{"formula": "B4 zinc oxide", "case": "Pb-for-Zn substitution, most stable geometry for each charge state", "xc": "HSE06", "remark": "not checked against measurements", "change in formation energy at a hydrostatic volume change of -1.5% (charge +2, Fermi level at the valence band top) [meV]": 207, "change in formation energy at a hydrostatic volume change of +1.5% (charge +2, Fermi level at the valence band top) [meV]": -203, "change in formation energy at -2% biaxial strain in the (001) plane (charge +2, Fermi level at the valence band top) [meV]": 381, "change in formation energy at +2% biaxial strain in the (001) plane (charge +2, Fermi level at the valence band top) [meV]": -422, "change in formation energy at -1% strain under uniaxial stress along [100] (charge +2, Fermi level at the valence band top) [meV]": 89, "change in formation energy at +1% strain under uniaxial stress along [100] (charge +2, Fermi level at the valence band top) [meV]": -26}
{"formula": "Ni(CH2CHCH2)Cp adsorbed on Ni/Si-terminated NiSi(111) precovered with 1.7 CH2CHCH2 per nm²", "case": "1.16 nm² cell", "xc": "rev-vdW-DF2", "net Bader charge on the adsorbate [e]": -1.02, "work function change on adsorption [eV]": 0.09, "highest harmonic wavenumber of the adsorbate [cm-1]": 3125}
{"formula": "acetic acid adsorbed on bare Re(0001)", "case": "coverage 0.95 per nm², reacted: split into C2H4O (on Re) and O (on Re), 1 C-O bond opened", "xc": "r2SCAN+rVV10", "remark": "this method missed its lab check; other products may be lower", "reactive adsorption energy from the gas (negative if exothermic) [eV]": -2.06}
{"formula": "gas-phase abstraction reaction between Cu(Me-amd) and CH3 producing Cu(CH3NC(CH3)NCH2) plus CH4", "case": "Me-amd: N,N'-dimethylacetamidinate", "xc": "ωB97M-V//ωB97X-D3(BJ)", "Eckart tunneling factor at the highest transition state (100 °C)": 1, "Eckart tunneling factor at the highest transition state (200 °C)": 1, "Eckart tunneling factor at the highest transition state (300 °C)": 1, "Eckart tunneling factor at the highest transition state (400 °C)": 1}
{"formula": "gaseous Mo(C2Me2)(CO)5", "case": "name: (2-butyne)pentacarbonylmolybdenum", "xc": "binary-encounter-Bethe (BEB) theory on G0W0 levels//ωB97X-D3(BJ)", "remark": "not checked against measurements", "peak total electron-impact ionization cross section [Å²]": 31.8, "electron energy at the peak of the ionization cross section [eV]": 81}
{"formula": "H/Si0.5Ge0.5(100)-(2×1) at a coverage of one H on each dimer atom", "case": "etch step F2(g) → F (on the site's neighbour Si) + F (on the site's own Si), with the surface's Si-Si (the named bond) parted (the first reaction of F2 near the Si-Si back bond of (*GeH)(*Si)2SiH), near the site: one Si that starts bonded to Si at 2.35, Si at 2.36, Si at 2.40 and Ge at 2.41 Å, 1.22 nm² cell", "xc": "rev-vdW-DF2//r2SCAN+rVV10", "remark": "not checked against measurements; one random arrangement of the alloy", "reaction energy (from the separated reactants to the product) [eV]": -6.70}
{"formula": "2H-molybdenum disulphide", "sg": "P6_3/mmc, hexagonal", "case": "defect pair of a N-for-S substitution and a F-for-S substitution, 2H polytype, at the measured lattice, charge -1, Cs symmetry, local vibrational mode: the 3rd highest of 5", "xc": "r²SCAN", "share of the mode's kinetic energy (on the defect's N)": 0.81, "share of the mode's kinetic energy (on the defect's F)": 0.09, "share of the mode's kinetic energy (on a Mo 1.96 Å from the defect's N)": 0.05, "share of the mode's kinetic energy (on a Mo 1.99 Å from the defect's N)": 0.02, "angle of the motion from the c axis (for the defect's N) [degrees]": 19}
{"formula": "wurtzite AlN", "sg": "P63mc", "case": "Zn on Al's site next to a vacancy of N, net spin 1 μB at charge +1 and 0 μB at charge 0", "xc": "r²SCAN", "remark": "such values missed their lab check", "emission width at 0 K (electron capture at charge +1) [eV]": 0.52}
{"formula": "V_Al near the interface of coherently strained Al0.25Ga0.75N on GaN(0001)", "case": "interface 1 (Ga-polar (0001) GaN vs Al0.25Ga0.75N), 4.2 Å into Al0.25Ga0.75N, 4 N nearest neighbours", "xc": "TASK", "remark": "one site in one model; the same calculation in HSE06 missed its lab check", "transition level above valence band of GaN (0/-1) [eV]": 0.95, "transition level above valence band of GaN (-1/-2) [eV]": 1.34, "transition level above valence band of GaN (-2/-3) [eV]": 1.69}
{"formula": "fluorinated (111)-oriented slab of bixbyite In2O3 with 3.4 × 10¹⁴ fluorine atoms per cm²", "case": "reaction In* + 3 F* + 3 Htfac(g) → In vacancy + In(tfac)3(g) + 3 HF(g) (tfac = trifluoroacetylacetonate) at a top In atom (originally bonded to 3 O and 3 F), in-plane supercell area: 1.78 nm2", "xc": "HSE06-D3(BJ)//r2SCAN+rVV10", "remark": "r2SCAN+rVV10 missed its lab check on which materials etch", "overall reaction energy per atom removed [eV]": 4.45}
{"formula": "θ-aluminum oxide", "sg": "C2/m, monoclinic", "case": "defect pair of a N-for-O substitution and a N-for-O substitution, most stable geometry for each charge state", "xc": "HSE06", "remark": "the pair may not be bound; not checked against measurements", "lowest principal value of the elastic dipole (positive if it expands the crystal) (charge -2, Fermi level at the valence band top) [eV]": 7.6, "middle principal value of the elastic dipole (positive if it expands the crystal) (charge -2, Fermi level at the valence band top) [eV]": 10.1, "highest principal value of the elastic dipole (positive if it expands the crystal) (charge -2, Fermi level at the valence band top) [eV]": 11.4}
{"formula": "reaction of adsorbed H2O with adsorbed F to give adsorbed HF and adsorbed OH on Mo(321) pre-covered with 10.8 F atoms per nm²", "case": "periodic surface cell of 1.11 square nanometres", "xc": "rev-vdW-DF2", "remark": "this method missed its lab check on clean surfaces' barriers", "activation barrier from the separately adsorbed reactants [eV]": 0.26, "reverse activation barrier from the separately adsorbed products [eV]": 0.37}
{"formula": "HF-mediated Ge–O cleavage of Ge(OH)3-OSiH3 in water (cluster model for the oxide of SiGe)", "case": "1 explicit waters beyond the reactants, c(etchant) = 1 mol/L, associative", "xc": "ωB97M-V/SMD//B3LYP-D4", "remark": "this method missed its lab check; a structure keeps a stray imaginary mode", "Gibbs energy of the first intermediate relative to the separated reactants (adduct, 25 °C) [kJ/mol]": 4.9}
{"formula": "alpha-quartz silica", "case": "interstitial B, total spin moment of 0 μB in the -1 charge state and 1 μB in the -2 charge state, with a metastable structure in the -2 charge state", "xc": "HSE06", "transition level above valence band (-1/-2) [eV]": 7.54, "transition level below conduction band (-1/-2) [eV]": 0.28}
{"formula": "amorphous In-Ga-Zn oxide (In:Ga:Zn = 1:1:4)", "case": "Zn atom (bonded to 4 O; 3.88 Å from the defect) at interstitial H (charge -1; as H on metal; nearest metals Zn at 1.7 Å, In at 2.0 Å, Zn at 2.8 Å, In at 3.3 Å and Zn at 3.4 Å)", "xc": "HSE06 on r2SCAN geometries", "remark": "such values missed their lab check; a learned potential made the glass; usually not the lowest form at this charge", "quadrupole coupling C_Q of ⁶⁷Zn [MHz]": -29.7}
{"formula": "m-zirconium dioxide", "case": "defect pair of a native O interstitial and a Hf-for-Zr substitution, charge -1, spin 1/2, about C1 symmetry, nucleus: Zr with 8 O at 2.07 to 2.36 Å, 2.21 Å from the atom with the most spin", "xc": "HSE06", "remark": "this charge is never the stable one; the isotropic part is numerically unsure by about 3 MHz; the isotropic part lacks core polarization", "isotropic ⁹¹Zr hyperfine coupling a [MHz]": 12.6}
{"formula": "β-Si3N4(0001) terminated with 6.0 NH2 and 6.0 NH groups per nm²", "case": "reaction N-Ti(NMe2)3* + NH3 + NH3 → N-Ti(NH2)(NMe2)2* + HNMe2 + NH3 (co-reactant's ligand exchange; following N-H* + Ti(NMe2)4 → N-Ti(NMe2)3* + HNMe2; the grafted Ti is bonded to one NH of the surface), computational cell spanning 1.50 nm^2", "xc": "HSE06-D3(BJ)//r2SCAN+rVV10", "remark": "r2SCAN+rVV10 missed its lab check on barriers", "activation barrier (from the adsorbed state) [eV]": 1.01, "transition-state energy (relative to the separated reactants) [eV]": 0.39, "reverse barrier (from the adsorbed products) [eV]": 0.60, "overall barrier (largest rise from any state to a later one, desorption included) [eV]": 1.01}
{"formula": "the aqueous oxidation of the Ge-Sn bond of GeF3-SnH3 (a cluster model of GeSn) by H2O2", "case": "3 further explicit waters, etchant at 1 mol/L, an alternative to the lowest path found, multistep oxidation", "xc": "ωB97M-V/SMD//B3LYP-D4", "remark": "this method missed its lab check; rough, as a constrained structure stands in for a saddle", "Gibbs energy barrier at 25 °C (largest rise from the reactants or any minimum reached first) [kJ/mol]": 97.3}
{"formula": "clean TiN(100)", "case": "intact adsorbed Si(nPr)(OMe)3, coverage 0.56 × 10¹⁴ cm⁻²", "xc": "r2SCAN on r2SCAN+rVV10 geometries", "work function with the adsorbate [eV]": 2.42}
{"formula": "In-Ga-Zn oxide (amorphous, 2:1:3 metal atomic ratio)", "case": "Zn atom (bonded to 4 O at 1.85 to 2.08 Å), defect-free, melt-quenched sample 5", "xc": "HSE06 on r2SCAN geometries", "remark": "such values missed their lab check; a learned potential made the glass", "quadrupole coupling C_Q of ⁶⁷Zn [MHz]": -31.0}
{"formula": "the aqueous cleavage of the Al-O bond of AlCl2(H2O)-OAl(OH)2(H2O) (a cluster model of Al2O3) by H2O2 (keeping its O-O bond)", "case": "3 further explicit waters, etchant at 1 mol/L, a path on which the metal first binds the new group", "xc": "r2SCAN-D4/SMD//B3LYP-D4", "remark": "this method missed its lab check; includes the metal's uptake of water; the metal may hold too few waters; forms with a further bridge, which can be much lower, were left out", "Gibbs energy of the reactant complex relative to the separated reactants (25 °C) [kJ/mol]": -36.4, "Gibbs energy of the first transition state relative to the separated reactants (Al-O forms and H transfer, 25 °C) [kJ/mol]": 3.4, "Gibbs energy of the intermediate relative to the separated reactants (with the bond whole and a new group other than water on the metal, 25 °C) [kJ/mol]": -33.3, "Gibbs energy of the second transition state relative to the separated reactants (Al-O breaks, 25 °C) [kJ/mol]": 14.5, "Gibbs energy of the product complex relative to the separated reactants (25 °C) [kJ/mol]": -13.2}
{"formula": "SiH2Cl2* → SiH2Cl* + Cl* on the Si-terminated NiSi2(111) surface with 7.8 CO/nm² preadsorbed", "case": "periodic surface cell of 1.15 square nanometres", "xc": "harmonic transition-state theory on RPBE//rev-vdW-DF2", "remark": "the surface itself rearranges; the layer rearranges into a lower form than its reference; an adsorbed state may be short-lived; the layer has a lower arrangement that the search missed; counts from the reactant's rearranged layer; the top may be too high, as its layer is in a higher form than the reactant's; the layer is metastable; the reactant is unbound in this method, so this means little", "log10 of the forward rate constant in s⁻¹ (200 °C)": 4.0, "log10 of the forward rate constant in s⁻¹ (300 °C)": 5.4, "log10 of the forward rate constant in s⁻¹ (400 °C)": 6.3}
{"formula": "In-Ga-Zn oxide (amorphous, 1:4:1 metal atomic ratio)", "case": "O atom (bonded to 2 In and 1 Ga at 1.86 to 2.23 Å), defect-free, melt-quenched sample 4", "xc": "r²SCAN", "remark": "such values missed their lab check; a learned potential made the glass", "quadrupole coupling C_Q of ¹⁷O [MHz]": 4.80, "field-gradient asymmetry η": 0.57}
{"formula": "structurally distorted (100)-oriented cubic TaN with a bare surface", "case": "surface Ta atom (bonded to 5 N, and to C of the adsorbate; 0.5 Å below the adsorbate-free surface's top heavy atom; one of 4 alike) beside intact adsorbed MgCp2, coverage 0.65 × 10¹⁴ cm⁻²", "xc": "PBEsol ΔSCF on r2SCAN+rVV10 geometries", "remark": "its lab check passed, but had no case like this; the thin slab distorts; the surface is metastable, as it has a lower form; partly dissociated, with a bond stretched by over 18%; the slab is probably too thin, so it may be 0.4 eV off; its calibration, in a metal, may not carry over", "core-level Ta 4f7/2 binding energy (from the Fermi level, calibrated to one measured line) [eV]": 23.54}
{"formula": "single Pd atom adsorbed on bare Ge(100) in the p(2×2) asymmetric-dimer reconstruction", "case": "surface reactions not excluded", "xc": "r2SCAN+rVV10", "remark": "this method missed its lab check; an atom lies within the surface; it reacts with the surface, and a lower structure may well be missing", "binding energy against the free atom (positive if bound) [eV]": 4.48}
{"formula": "hafnon (hafnium silicate)", "case": "interstitial Ti", "xc": "HSE06", "remark": "a lower state may be missing; less sure for a partly filled d or f shell; the host's gap may be too narrow; this method missed its lab check", "transition level above valence band (+4/+3) [eV]": 2.06, "transition level below conduction band (+4/+3) [eV]": 5.19, "transition level above valence band (+3/+2) [eV]": 3.40, "transition level below conduction band (+3/+2) [eV]": 3.85, "transition level above valence band (+2/+1) [eV]": 4.89, "transition level below conduction band (+2/+1) [eV]": 2.36}
{"formula": "protolytic elimination of HF from SiF4 + CH3SH to form SiF3SCH3 in the gas phase", "xc": "ωB97M-V//ωB97X-D3(BJ)", "reaction enthalpy at 298 K [kJ/mol]": 88.2, "Gibbs energy of reaction at 100 °C and 1 bar [kJ/mol]": 88.8, "Gibbs energy of reaction at 200 °C and 1 bar [kJ/mol]": 89.2, "Gibbs energy of reaction at 300 °C and 1 bar [kJ/mol]": 89.5, "Gibbs energy of reaction at 400 °C and 1 bar [kJ/mol]": 89.7}
{"formula": "In-Ga-Zn oxide (amorphous, 3:1:1 metal atomic ratio)", "case": "O atom (bonded to 2 In and 1 Ga; 3.73 Å from the defect) at an O vacancy (charge +2; the missing O was bonded to 2 In and 1 Ga; nearest metals Ga at 1.7 Å, In at 2.1 Å, In at 2.3 Å, In at 3.2 Å and Ga at 3.3 Å)", "xc": "LAK on r2SCAN geometries", "remark": "such values missed their lab check; a learned potential made the glass", "quadrupole coupling C_Q of ¹⁷O [MHz]": 5.35}
{"formula": "clean Co(0001)", "case": "surface Co atom (bonded to 9 Co, and to Cl and Ta of the adsorbate; 0.1 Å above the adsorbate-free surface's top heavy atom; one of 2 alike) beside intact adsorbed TaCl5, coverage 1.19 × 10¹⁴ cm⁻²", "xc": "RPBE ΔSCF on r2SCAN+rVV10 geometries", "remark": "its lab check passed, but had no case like this; its calibration, in a metal, may not carry over; about the mean of a spin-split line", "core-level Co 2p3/2 binding energy (from the Fermi level, calibrated to one measured line) [eV]": 778.17}
{"formula": "Ta5N6", "sg": "P6_3/mcm, hexagonal", "case": "Fe-for-Ta substitution, energetically preferred site among the inequivalent ones", "xc": "r²SCAN", "Bader charge of Fe [e]": 1.25, "magnetic moment of Fe [μB]": 3.26, "relaxation volume [Å³]": -1.3, "shortest Fe-N distance [Å]": 2.09, "shortest Fe-Ta distance [Å]": 2.69}
{"formula": "bare Cu2O(111)", "case": "band of the Cu-O stretch of O bonded to three Cu and Hf (mixed with the symmetric Hf-O stretch of O bonded to three Cu and Hf; the higher in wavenumber of 2 such; one mode per cell) at the reacting site after the step HfCl4 → HfCl3* + Cl*, slab model with a cell area of 1.2 nm²", "xc": "GGA-PBEsol", "remark": "not checked against measurements; another termination may be more stable; the product may have lower forms", "infrared intensity (per cell, field normal to the surface) [km/mol]": 61}
{"formula": "W_6 cluster on the clean m-WO3(001) surface", "xc": "r2SCAN+rVV10", "remark": "this method missed its lab check; reactions weren't searched for, so a lower one may exist", "energy of a form that breaks surface bonds, relative to the lowest intact form [eV]": -0.16}